DFT results

Crystal, Space group, Functional, Average Bader volume of Cr [Å^3], Average Bader volume of Si [Å^3], Average Bader volume of Te [Å^3]
CrSiTe4, "C2/m, #12", r²SCAN+rVV10, 11.9, 14.1, 33.2